Computed values

formula, symmetry, theory, result, lab value
Ga8Co11Cr5, P-42m, r2SCAN meta-GGA, shear modulus 91 GPa; Young's modulus E 230 GPa, -
CoGaNbO6, P-1, r2SCAN+U, calculated bandgap 0.1 eV, -
defect chalcopyrite ZnGa2Se4, I-4, r2SCAN meta-GGA, mass per unit volume 5.10 g/cm^3; formation energy ΔE_cp relative to the most competing phases -26 meV/atom; cohesive energy per atom 3.24 eV/atom, "density 5.21 g/cm³ (defect chalcopyrite, structure uncertain)"
Co2RhPd2, I4/mmm, r2SCAN meta-GGA, atomic volume 13 Å³/atom, -